formula	space group	system	theory	remark	result
ScCoC₂	P4/nmm, #129	-	PET-OMat-S (machine-learned potential)	-	volume per atom 10 A^3/atom
ZrNi2Si2	I4/mmm	-2.25% biaxial strain in the (110) plane	GAM	without LO-TO splitting	maximum zone-center phonon frequency (no LO-TO splitting) 602 1/cm
YRuRh₂C	P4/mmm, #123	-	r2SCAN meta-GGA	-	formation enthalpy -0.5 eV per atom
Mg₂V₂Zr	I4/mmm, #139	-	HSE06 hybrid DFT	not the ground state; doubtful	theoretical VBM–CBM gap 0.0 eV
WRuCoPt	Pmmm, #47	fixed WRuCoNi cell	MS-B86bl	-	net magnetic moment μ 0.2 Bohr magnetons per atom
Ni3Pb	P63/mmc	-	HSE06 hybrid DFT	-	formation enthalpy 0.1 eV per atom
RbLiSnCl₆	P312, #149	(0001) in-plane biaxial strain of -1.6%	HSE06 hybrid DFT	-	unit-cell parameter a 6.482 angstrom; lattice parameter c 7.469 angstrom; D_calc 2.590 g/cm³; mean nearest-neighbour distance 2.554 angstrom; minimum distance from Sn to its nearest neighbors 2.444 angstrom; longest Sn–neighbour distance in the first coordination sphere 2.444 angstrom
Pd₄Ni	I4/mmm, #139	-	r2SCAN meta-GGA	-	K_0 186 GPa
LiIBr2	P63/mmc	-	BEEF-vdW	-	softest optical mode frequency at q = 0 (negative if unstable) 30.84 1/cm
BaSrCuO₂Se	I4/mmm, #139	-	r2SCAN+rVV10	-	volume per atom 19 A^3/atom
Sn₂PbSi	I4̄2d, #122	-	HISS	-	volume per atom 31 A^3/atom
Cu₂CdTiS₄	I4̄2m, #121	-1% strain applied along the [100] axis	DFT (PBEsol)	-	softest optical mode frequency at q = 0 (negative if unstable) 57.67 1/cm
PbSi₃O₈	P2/m, #10	-	PET-OMAD-S (machine-learned potential)	without LO-TO splitting	maximum zone-center phonon frequency (no LO-TO splitting) 903 1/cm
Ta2AgCl12	P-1	-	DFT-LDA	doubtful: the average over energy may be far from the value at the Fermi level itself, and can even change the other way	electronic density of states near the Fermi level (within about 0.4 eV) 0.223 states/eV per atom
NbRhCoZn	I4̄m2, #119	P = 20 GPa	r2SCAN meta-GGA	-	electronic density of states near the Fermi level (within about 0.2 eV) 0.366 states/eV per atom; average band velocity magnitude at E_F 5.262 10⁵ m/s
FeRhAl₂	P4/mmm, #123	-	r2SCAN meta-GGA	-	formation enthalpy -0.7 eV per atom